When an O atom (bonded to 1 In, 1 Ga and 1 Zn; 3.09 Å from the defect) at interstitial H (charge +1; as a hydroxyl; nearest metals Zn at 2.3 Å, Ga at 2.4 Å, Zn at 2.8 Å, In at 3.0 Å and Ga at 3.1 Å) in InGaZnO₄ with an amorphous structure is calculated with LAK on r2SCAN geometries (remark: such values missed their lab check; a learned potential made the glass; the structure isn't a minimum in HSE06; includes a lasting rearrangement of the glass), the oxygen-17 quadrupolar coupling C_Q is 4.72 MHz.

We ran LAK on r2SCAN geometries on an O atom (bonded to 3 In and 1 Ga; to 3 In without the defect; 3.23 Å from the defect) at interstitial H (charge +1; as a hydroxyl; nearest metals Ga at 2.4 Å, In at 2.6 Å, In at 2.7 Å, In at 3.0 Å and Ga at 3.3 Å) in non-crystalline In–Ga–Zn oxide with [In]:[Ga]:[Zn] = 2:2:1 (remark: such values missed their lab check; a learned potential made the glass; includes a lasting rearrangement of the glass) and found that its oxygen-17 quadrupolar coupling C_Q is -2.64 MHz.

We ran HSE06 on r2SCAN geometries on an O atom (bonded to 2 In, 1 Ga and 1 Zn; 3.11 Å from the defect) at an O vacancy (charge 0; the missing O was bonded to 3 In and 1 Ga; nearest metals Ga at 1.6 Å, In at 1.9 Å, In at 2.4 Å, In at 2.4 Å and Ga at 3.5 Å) in amorphous In-Ga-Zn oxide (In:Ga:Zn = 2:1:2) (remark: such values missed their lab check; a learned potential made the glass) and found that its oxygen-17 quadrupolar coupling C_Q is -3.33 MHz.

We ran LAK on r2SCAN geometries on an O atom (bonded to 4 Zn; 3.57 Å from the defect) (the lower in coupling of 2 such) at an O vacancy holding one H (charge -1; as H on metal; the missing O was bonded to 4 Zn; nearest metals Zn at 1.4 Å, Zn at 1.6 Å, Zn at 1.8 Å, Zn at 2.2 Å and Zn at 3.6 Å) in Ga-Zn-O in the amorphous phase (Ga:Zn at. ratio 1:5) (remark: such values missed their lab check; a learned potential made the glass; metals trap two of the electrons, and in HSE06 such forms are almost never as stable as charge +1) and found that its oxygen-17 quadrupolar coupling C_Q is -2.86 MHz.

When an O atom (bonded to 4 In at 2.15 to 2.32 Å) in amorphous In2O3 (defect-free, quenched sample 1) is calculated with r2SCAN with semicore states (remark: such values missed their lab check; a learned potential made the glass; the sign means little, as η is near 1), the oxygen-17 quadrupolar coupling C_Q is -1.34 MHz.

When an O atom (bonded to 1 Ga and 3 Zn; 3.03 Å from the defect) at an O vacancy (charge +2; the missing O was bonded to 2 In, 1 Ga and 1 Zn; nearest metals In at 1.9 Å, Zn at 2.0 Å, Ga at 2.4 Å, In at 2.6 Å and Zn at 3.2 Å) in amorphous In-Ga-Zn oxide (In:Ga:Zn = 1:1:4) is calculated with LAK on r2SCAN geometries (remark: such values missed their lab check; a learned potential made the glass; the sign means little, as η is near 1), the oxygen-17 quadrupolar coupling C_Q is 2.55 MHz.

When an O atom (bonded to 2 In and 1 Ga; 3.20 Å from the defect) at an O vacancy holding one H (charge +1; as H on metal; the missing O was bonded to 2 In and 1 Ga; nearest metals In at 1.8 Å, In at 2.0 Å, Ga at 2.8 Å, In at 3.6 Å and Ga at 3.7 Å) in In-Ga-O in the amorphous phase (In:Ga at. ratio 1:1) is calculated with LAK on r2SCAN geometries (remark: such values missed their lab check; a learned potential made the glass; includes a lasting rearrangement of the glass), the oxygen-17 quadrupolar coupling C_Q is 4.90 MHz.

When an O atom (bonded to 2 In and 2 Ga; to 1 In and 2 Ga without the defect; 3.10 Å from the defect) at an O vacancy holding one H (charge +1; as H on metal; the missing O was bonded to 2 In and 1 Ga; nearest metals Ga at 1.9 Å, In at 2.2 Å, In at 2.4 Å, Ga at 3.0 Å and Ga at 3.4 Å) in amorphous In-Ga oxide (In:Ga = 1:2) is calculated with LAK on r2SCAN geometries (remark: such values missed their lab check; a learned potential made the glass), the oxygen-17 quadrupolar coupling C_Q is 4.01 MHz.

We ran LAK on r2SCAN geometries on an O atom (bonded to 4 In; 3.57 Å from the defect) at an O vacancy holding one H (charge +1; as H on metal; the missing O was bonded to 2 In and 2 Ga; nearest metals Ga at 2.1 Å, In at 2.2 Å, In at 2.2 Å, Ga at 2.4 Å and In at 3.5 Å) in non-crystalline In–Ga–Zn oxide with [In]:[Ga]:[Zn] = 3:2:1 (remark: such values missed their lab check; a learned potential made the glass) and found that its oxygen-17 quadrupolar coupling C_Q is 2.76 MHz.

We ran r²SCAN on an O atom (bonded to 3 Ga; 3.39 Å from the defect) (the lower in coupling of 2 such) at an O vacancy (charge +2; the missing O was bonded to 2 Ga and 1 Zn; nearest metals Ga at 2.0 Å, Zn at 2.4 Å, Ga at 2.9 Å, Ga at 3.0 Å and Ga at 3.1 Å) in Ga-Zn-O in the amorphous phase (Ga:Zn at. ratio 5:1) (remark: such values missed their lab check; a learned potential made the glass; includes a lasting rearrangement of the glass) and found that its oxygen-17 quadrupolar coupling C_Q is 5.92 MHz and its asymmetry parameter of the nuclear quadrupole interaction is 0.21.

We ran HSE06 on r2SCAN geometries on an O atom (bonded to 4 In at 2.14 to 2.21 Å) in non-crystalline In–Ga–Zn oxide with [In]:[Ga]:[Zn] = 2:1:1 (defect-free, quenched sample 5) (remark: such values missed their lab check; a learned potential made the glass) and found that its oxygen-17 quadrupolar coupling C_Q is 1.80 MHz.

When an O atom (bonded to 1 In, 2 Ga and 1 Zn; 2.55 Å from the defect) at an O vacancy holding two H (charge 0; as two H on metals; the missing O was bonded to 3 In; nearest metals In at 2.1 Å, In at 2.1 Å, In at 2.1 Å, Ga at 3.2 Å and Zn at 3.7 Å) in non-crystalline In–Ga–Zn oxide with [In]:[Ga]:[Zn] = 1:2:1 is calculated with r²SCAN (remark: such values missed their lab check; a learned potential made the glass; the sign means little, as η is near 1), the oxygen-17 quadrupolar coupling C_Q is -2.92 MHz and the asymmetry parameter of the nuclear quadrupole interaction is 0.93.

When an O atom (bonded to 3 In and 1 Ga; 3.05 Å from the defect) at interstitial H (charge -1; as H on metal; nearest metals Ga at 1.6 Å, In at 2.5 Å, Ga at 3.0 Å, Ga at 3.2 Å and Ga at 3.5 Å) in In-Ga-O in the amorphous phase (In:Ga at. ratio 1:5) is calculated with r²SCAN (remark: such values missed their lab check; a learned potential made the glass; usually not the lowest form at this charge), the oxygen-17 quadrupolar coupling C_Q is 2.41 MHz and the asymmetry parameter of the nuclear quadrupole interaction is 0.72.

When an O atom (bonded to 1 In and 2 Ga; 3.36 Å from the defect) at interstitial H (charge +1; as a hydroxyl; nearest metals Zn at 2.5 Å, In at 2.6 Å, In at 2.9 Å, In at 3.1 Å and Ga at 3.2 Å) in non-crystalline In–Ga–Zn oxide with [In]:[Ga]:[Zn] = 4:2:3 is calculated with r²SCAN (remark: such values missed their lab check; a learned potential made the glass), the oxygen-17 quadrupolar coupling C_Q is 5.41 MHz and the asymmetry parameter of the nuclear quadrupole interaction is 0.34.

We ran HSE06 on r2SCAN geometries on an O atom (bonded to 2 In and 2 Zn; 3.22 Å from the defect) at an O vacancy (charge 0; the missing O was bonded to 2 In and 1 Zn; nearest metals Zn at 1.7 Å, In at 1.9 Å, In at 2.1 Å, In at 3.3 Å and Zn at 3.5 Å) in non-crystalline In–Ga–Zn oxide with [In]:[Ga]:[Zn] = 2:1:3 (remark: such values missed their lab check; a learned potential made the glass; it may ionize in a larger cell) and found that its oxygen-17 quadrupolar coupling C_Q is -1.99 MHz.

When an O atom (bonded to 2 In and 1 Ga; 2.84 Å from the defect) at an O vacancy (charge +2; the missing O was bonded to 3 Ga; nearest metals Ga at 1.8 Å, Ga at 2.1 Å, Ga at 2.3 Å, In at 2.8 Å and Ga at 3.3 Å) in non-crystalline In–Ga–Zn oxide with [In]:[Ga]:[Zn] = 1:4:1 is calculated with LAK on r2SCAN geometries (remark: such values missed their lab check; a learned potential made the glass; includes a lasting rearrangement of the glass), the oxygen-17 quadrupolar coupling C_Q is 5.38 MHz.